Calculated properties

Crystal & System & Theory & Remark & Result \\
\hline
gaseous TiCp(NH2) & name: amido(cyclopentadienyl)titanium & r²SCAN-D4//ωB97X-D3(BJ) & not checked against measurements & ionisation energy (vertical) 6.09 eV; adiabatic ionization energy 6.00 eV \\
amorphous InGaZnO4 of low density (4.75 g/cm³) & O atom (bonded to 3 In and 1 Ga; to 2 In and 1 Ga without the defect; 2.51 Å from the defect) at an O vacancy holding one H (charge -1; as H on metal; the missing O was bonded to 2 In and 1 Ga; nearest metals Ga at 1.9 Å, In at 2.0 Å, In at 2.2 Å, Zn at 3.3 Å and Zn at 3.4 Å) & LAK on r²SCAN geometries & such values missed their lab check; a learned potential made the glass; the structure isn't a minimum in HSE06; metals trap two of the electrons, and in HSE06 such forms are almost never as stable as charge +1 & ¹⁷O quadrupolar coupling constant C_Q 2.86 MHz \\